DFT results

optPBE-vdW run on TaRh2 in P63/mmc finished: formation energy = -0.51 eV per atom
DFT-PBEsol run on Mn4Rh4BiSb3 in P-43m finished: formation energy = -0.12 eV per atom
DFT (r2SCAN) run on ZrHf2NbN4 in P4/mmm, #123 finished: formation energy = -1.71 eV per atom
hybrid DFT (HSE06) run on KCrO2 in Cmcm, #63 finished: formation energy = -2.02 eV per atom
WC run on Cu6InSn in Fm-3m, #225 (remark: doubtful: it includes the strain energy of another functional's geometry) finished: formation energy = 0.03 eV per atom
DFT (LDA) run on Ti3Co2In3 in P-62m, #189 (remark: doubtful: it includes the strain energy of another functional's geometry) finished: formation energy = -0.33 eV per atom
hybrid DFT (HSE06) run on Ge2S3Se in Pm, #6 (remark: doubtful: it includes the strain energy of another functional's geometry) finished: formation energy = -0.19 eV per atom
WC run on In2NbVO8 in P2, #3 finished: formation energy = -2.22 eV per atom
vdW-DF-cx run on SrMgAg2Si2 in P-3m1 finished: formation energy = -0.28 eV per atom
MACE-MPA-0 (machine-learned potential) run on Cs3Li3Sb2 in R-3m finished: formation energy = -0.47 eV per atom
DFT (r2SCAN) run on MgSc2O4 in Fd-3m, #227 finished: formation energy = -3.60 eV per atom
hybrid DFT (HSE06) run on RaSrF2 in R-3m, #166 finished: formation energy = -2.91 eV per atom